DFT results

- the reaction MoO2Cl2* → MoOCl2* + O* on Mo(110) precovered with 5.3 H per nm², 1.12 nm² cell: harmonic transition-state theory on rev-vdW-DF2 (remark: this method missed its lab check on clean surfaces' barriers; may be too fast, as any rise to the separated fragments isn't counted) log10 of the reaction probability per collision from the gas (300 °C, if the layer doesn't block it) 0.0
- fragmentation of adsorbed TiBr4 into adsorbed TiBr3 and one bromine adatom on the Si-terminated (111) face of C54 TiSi2 precovered with chlorine at an areal density of 10.3 atoms/nm², surface cell area 1.36 nm²: harmonic transition-state theory on rev-vdW-DF2 (remark: this method missed its lab check on clean surfaces' barriers; the layer has a lower arrangement that the search missed; the saddle has no imaginary mode on a rigid slab; the surface itself rearranges; counts from the reactant's rearranged layer; the top may be too high, as its layer is in a higher form than the reactant's; may include a further rebuilding of the surface; may be too fast, as any rise to the separated fragments isn't counted) log10 of the reaction probability per collision from the gas (300 °C, if the layer doesn't block it) -10.6
- reaction CuCl* → Cu* + Cl* on Al-terminated θ-CuAl2(001) precovered with 4.1 CH3 per nm², surface cell area 1.46 nm²: harmonic transition-state theory on r2SCAN+rVV10//rev-vdW-DF2 (remark: the same calculation in rev-vdW-DF2 missed its lab check on clean surfaces' barriers; the surface itself rearranges; no saddle, as the path falls straight to the products) log10 of the reaction probability per collision from the gas (300 °C, if the layer doesn't block it) 0.0
- decomposition of NH3* into NH2* and H* over Ir(111) with MeCp preadsorbed at 1.2 × 10¹⁴ cm⁻², surface cell area 1.61 nm²: harmonic transition-state theory on rev-vdW-DF2 (remark: this method missed its lab check on clean surfaces' barriers; any barrier to entering the layer is left out) log10 of the reaction probability per collision from the gas (300 °C, if the layer doesn't block it) -3.5
- reaction Ru(Me-amd)2(CO)2* → Ru(Me-amd)2(CO)* + CO* on Ru(0001) precovered with 12.6 Si per nm², 1.59 nm² cell, Me-amd: N,N'-dimethylacetamidinate: harmonic transition-state theory on r2SCAN+rVV10//rev-vdW-DF2 (remark: the same calculation in rev-vdW-DF2 missed its lab check on clean surfaces' barriers; the layer has a lower arrangement that the search missed; the surface itself rearranges; the layer rearranges into a lower form than its reference; the search may have missed a lower arrangement of the layer; DFT didn't follow the whole path; may be too fast, as any rise to the separated fragments isn't counted) log10 of the reaction probability per collision from the gas (300 °C) -2.9
- fragmentation of adsorbed Mo(CO)6 into Mo(CO)5 and CO adspecies on Si-terminated Mo3Si(110): harmonic transition-state theory on RPBE//rev-vdW-DF2 log10 of the reaction probability per collision from the gas (300 °C) -22.4
- surface reaction Al(CH3)3(ads) → Al(CH3)2(ads) + CH3(ads) on Al/Ni-terminated NiAl(110) with preadsorbed Ni at a coverage of 22.4 nm⁻², surface cell area 0.94 nm²: harmonic transition-state theory on RPBE//rev-vdW-DF2 (remark: the surface itself rearranges; may be too fast, as any rise to the separated fragments isn't counted) log10 of the reaction probability per collision from the gas (300 °C) 0.0
- reaction Ru(acac)3* → Ru(CH3C(O)CC(CH3)O)(acac)2* + H* on Al-terminated RuAl(100) precovered with 1.2 acac per nm², 1.61 nm² cell, acac: acetylacetonate: harmonic transition-state theory on RPBE//rev-vdW-DF2 (remark: the barrier may be too high, as the path starts above the reactants' lowest state; any barrier to entering the layer is left out; may be too fast, as any rise to the separated fragments isn't counted) log10 of the reaction probability per collision from the gas (300 °C, if the layer doesn't block it) -29.4